Calculated properties

## film of HfO2 on SiO2-covered Si(001), O atom (bonded to 1 Si at 1.56 Å and 1 Hf at 2.01 Å with an angle of 126°; 0.1 Å into the amorphous HfO2 from the SiO2/HfO2 interface nearest the channel's upper face) in a stack
PBEsol ΔSCF on HSE06 geometries results
remark: atoms' shifts narrowly missed their lab check; one small model of the interface; includes this model's interface dipole
ΔEB(O 1s) relative to the average inside the amorphous SiO2 on the upper channel face: -1.53 eV
initial-state part of ΔEB(O 1s) w.r.t. the mean EB of interior sites in the amorphous SiO2 atop the channel: -1.09 eV
O 1s final-state shift vs. the mean peak position inside the a-SiO2 on the channel's top face: -0.44 eV

## reaction of aqueous HF with GeH2(SiH3)-H (a cluster model of SiGe) that breaks the Ge-H bond, explicit solvation by 3 extra waters, 1 molar etchant, direct channel, not via an adduct
r2SCAN-D4/SMD//B3LYP-D4 results
remark: this method missed its lab check; the change with temperature is unreliable; ωB97M-V's barriers for Ge and SiGe are far above those from measured etch rates
log10(k_Eyring/s⁻¹) per bond at 80 °C with 1 mol/L etchant: -7.7

## F-covered Al(100) at a coverage of 9.4 F atoms/nm², starting from the clean surface, removal of one surface atom as AlF(g), simulation cell with a 1.27 nm² cross-section parallel to the surface
RPBE//r2SCAN+rVV10 results
remark: not checked against measurements; a rebuilt layer, which a real surface needn't reach; an upper bound
energy of removal at the most favourable site found, using surface ligands where any are needed: 1.98 eV

## bond scission of adsorbed CH3 that gives CH2* and H* on cobalt (0001)
rev-vdW-DF2 results
stretched C-H bond length in the TS geometry (bond breaking): 1.71 Å
magnitude of the TS imaginary frequency with the slab atoms held fixed: 788 cm⁻¹
net atomic Bader charges summed over the adsorbate in the transition state: -0.46 e
change in forward activation energy on including zero-point energy: -0.15 eV

## tantalum-doped 2H-WSe2 (P63/mmc) at a doping level of 5.0×10²⁰ atoms/cm³ (3.12% W-site substitution), layered bulk, neutral dopants in a periodic supercell, undoped r2SCAN+rVV10 lattice parameters, without SOC
r2SCAN on r2SCAN+rVV10 geometries results
remark: the same calculation in HSE06 missed its lab check
theoretical band gap change of the undoped host at the same hole concentration in a jellium background: 0.007 eV

## aqueous cleavage of the Sn-O bond of Sn(OH)3-OGa(OH)2(H2O) (a cluster model of an oxide of In, Ga, Zn or Sn, such as IGZO or ITO) by HF, 3 extra explicit H2O, [etchant] = 1 M, incoming ligand coordinates to the metal first
ωB97M-V/C-PCM//B3LYP-D4 results
remark: this method missed its lab check; includes the metal's uptake of water; the metal may hold too few waters; forms with a further bridge, which can be much lower, were left out
complexation free energy at 25 °C (reactant complex minus separated reactants): -70.0 kJ mol⁻¹
Gibbs free energy of the first transition state (Sn-F bond formation) relative to the separated reactants at 25 °C: -22.2 kJ mol⁻¹
ΔG of the intermediate vs. separated reactants (bond intact, new ligand other than H2O on the metal, 25 °C): -103.6 kJ mol⁻¹
ΔG_TS2 relative to the free reactants (Sn-O breaking, T = 25 °C): -48.0 kJ mol⁻¹
free energy of the product complex with respect to the isolated reactants at 25 °C: -90.8 kJ mol⁻¹

## rock-salt TiN in Fm-3m, Sb on Ti's site
PBEsol results
remark: not checked against measurements
relaxation volume ΔV_rel: 8.5 Å³
biaxial strain coefficient of the formation energy, (001) plane, tensile strain positive: -254 meV/%
strain derivative of the defect formation energy under uniaxial tension along [100]: -106 meV/%

## bilayer of GaSe-type In2SSe (Se-In-In-S from the bottom) on InSe in AbbA BccB stacking, site letters run upward, cations lowercase and anions uppercase, layers constrained to equal in-plane lattice constants
r2SCAN+rVV10 results
remark: not checked against measurements
VBM relative to the vacuum level above (at 0.19 of the way from Γ to K): -6.181 eV
contribution of layer 1 from the bottom to the valence band maximum: 49 %
contribution of layer 2 from the bottom to the valence band maximum: 51 %
zone-center conduction-band minimum (CBM) measured from the upper-surface vacuum level: -4.609 eV
layer-projected weight of the conduction band minimum (CBM) on layer 1 from the bottom: 33 %
layer-projected weight of the conduction band minimum (CBM) on layer 2 from the bottom: 67 %

## gas-phase reaction WF5Cl → WF5 + Cl
r2SCAN-D4//PBE0-D3(BJ) results
ΔH_diss(298 K) of the bond: 359.0 kJ mol⁻¹

## amorphous SiO2 with 4.1 OH per nm², bis(ethylcyclopentadienyl)ruthenium adsorbed on a full inhibitor layer of dichlorodimethylsilane (bound by SiMe2Cl2 + H* → SiC2H6Cl* + HCl; 2.8 per nm²), less one molecule per cell,, 1.45 nm² cell, gas at 10 Pa
transition-state theory on HSE06-D3(BJ)//r2SCAN+rVV10 results
remark: not checked against measurements; one patch of a glass that a learned potential made; the slab has a lower form; with estimated vibrations
log10(equilibrium coverage) of the molecularly adsorbed species at 250 °C, as a fraction of sites and with reactions neglected: -6.2

## a-HfO2 with an OH site density of 6.7 sites/nm², reaction Hf(NMe2)4 → HfC8H24N4(H)* (in which the surface's O-H bond parts, with what it took from the surface in brackets; Hf(NMe2)4 = tetrakis(dimethylamido)hafnium) at a full inhibitor layer of butylphosphonic acid (bound by BuPO3H2 + OH* → PC4H10O3* + H2O; 3.3 per nm²), less one molecule per cell,, cell footprint 1.19 nm²
ωB97M-V//r2SCAN+rVV10 results
remark: not checked against measurements; from a constrained structure, not a true saddle; one patch of a glass that a learned potential made
TS energy relative to separated reactants: -1.14 eV
shift of the transition-state energy by the inhibitor, inhibited less uninhibited surface, each at its best site: 1.50 eV

## gas-phase reaction ScCl2(OiPr) → ScCl2 + OiPr
a collision-limit estimate on CCSD(T)//PBE0-D3(BJ) results
remark: not checked against measurements
common logarithm of an upper bound on the high-pressure-limit rate constant in s⁻¹ at 200 °C: -38.4
common logarithm of an upper bound on the high-pressure-limit rate constant in s⁻¹ at 300 °C: -28.4
common logarithm of an upper bound on the high-pressure-limit rate constant in s⁻¹ at 400 °C: -21.5